According to optB88-vdW//rev-vdW-DF2, MoOI4(ads) on Mo(321) (remark: the same calculation in rev-vdW-DF2 missed its lab check on binding energies; some starts fell apart, so it may be short-lived) has an adsorption Gibbs free energy ΔG_ads(T, p) at T = 200 °C and p = 10 Pa, harmonic approximation of -6.75 eV, an adsorption Gibbs free energy ΔG_ads(T, p) at T = 300 °C and p = 10 Pa, harmonic approximation of -6.46 eV and an adsorption Gibbs free energy ΔG_ads(T, p) at T = 400 °C and p = 10 Pa, harmonic approximation of -6.17 eV.
According to rev-vdW-DF2, adsorbed MoCl4 on silicon-terminated MoSi2(10-11) (hexagonal polymorph) (remark: this method missed its lab check on binding energies; the surface itself rearranges; some starts fell apart, so it may be short-lived) has an adsorption Gibbs free energy ΔG_ads(T, p) at T = 200 °C and p = 10 Pa, harmonic approximation of -1.09 eV, an adsorption Gibbs free energy ΔG_ads(T, p) at T = 300 °C and p = 10 Pa, harmonic approximation of -0.81 eV and an adsorption Gibbs free energy ΔG_ads(T, p) at T = 400 °C and p = 10 Pa, harmonic approximation of -0.52 eV.
At the optB88-vdW//rev-vdW-DF2 level, BH2N(C(CH3)(NCH3))(CH3)* on Ru(10-15) (remark: the same calculation in rev-vdW-DF2 missed its lab check on binding energies) shows an adsorption Gibbs free energy ΔG_ads(T, p) at T = 200 °C and p = 10 Pa, harmonic approximation of -1.92 eV, an adsorption Gibbs free energy ΔG_ads(T, p) at T = 300 °C and p = 10 Pa, harmonic approximation of -1.59 eV and an adsorption Gibbs free energy ΔG_ads(T, p) at T = 400 °C and p = 10 Pa, harmonic approximation of -1.27 eV.